formula  symmetry  case  method  result  observed
orthorhombic AgMg2InS4  Cmmm, orthorhombic  -  r2SCAN+rVV10  crystal density 4.44 g/cm^3; energy relative to competing phases 28 meV per atom; cohesion energy 3.82 eV per atom  -
triclinic SrPo  P1, triclinic  no spin  r2SCAN  crystal density 5.97 g/cm^3; cohesion energy 3.66 eV per atom  SrPo (halite type, Fm-3m): density = 6.3 g/cm³
rhombohedral In3Te4  R-3m, rhombohedral  -  optB88-vdW  crystal density 6.38 g/cm^3; energy relative to competing phases 12 meV per atom; DOS(E_F) 0.22 per eV per atom  -
tetragonal In2TeS2  I4_1md, tetragonal  -  r2SCAN+rVV10  crystal density 4.52 g/cm^3; energy relative to competing phases 36 meV per atom; cohesion energy 3.39 eV per atom  -
monoclinic Zr36Ga12O12N  Pm, monoclinic  no spin  r2SCAN  crystal density 7.01 g/cm^3; cohesion energy 6.07 eV per atom; DOS(E_F) 0.456 per eV per atom  -
tetragonal Ta4GaB  P4/nbm, tetragonal  -  r2SCAN  crystal density 14.67 g/cm^3; energy relative to competing phases 109 meV per atom; cohesion energy 7.19 eV per atom; DOS(E_F) 0.44 per eV per atom  -
Sr16Ge15MoO48  Fm-3m  -  r2SCANh  crystal density 6.33 g/cm^3; energy relative to competing phases 85 meV per atom  -
rock-salt ZrN  -  no spin  r2SCAN  crystal density 7.25 g/cm^3; cohesion energy 7.17 eV per atom; DOS(E_F) 0.324 per eV per atom  ZrN (NaCl type, Fm-3m): cohesive energy = 7.25 eV per atom; ZrN (cubic, Fm-3m): density = 7.32 g/cm³ (293 K)
hexagonal LaPdCu  P-6m2, hexagonal  -  r2SCAN  crystal density 7.91 g/cm^3; energy relative to competing phases 23 meV per atom; cohesion energy 4.53 eV per atom; DOS(E_F) 0.60 per eV per atom  -
orthorhombic BaCu3O4  Cmmm, orthorhombic  -  r2SCAN+U  crystal density 5.44 g/cm^3; energy relative to competing phases 9 meV per atom  -
hexagonal Zn2TaN3  P6_3mc, hexagonal  -  r2SCAN  crystal density 7.81 g/cm^3; energy relative to competing phases 11 meV per atom; cohesion energy 4.89 eV per atom  -
Sr16OsV7O32  Pmmm  -  r2SCAN+U  crystal density 5.48 g/cm^3  -